Cu2SnTe3 (Imm2) by r2SCAN+rVV10 → G-modulus 23 GPa, Young's modulus E 61 GPa
zirconium ruthenium germanide (ZrRuGe) (#46) by DFT-r2SCAN → G-modulus 100 GPa, Young's modulus E 257 GPa
RbTaO3 (Pm-3m) by DFT-r2SCAN → G-modulus 138 GPa, Young's modulus E 339 GPa
Mg5In3 (Fmmm) by DFT-r2SCAN → G-modulus 21 GPa, Young's modulus E 54 GPa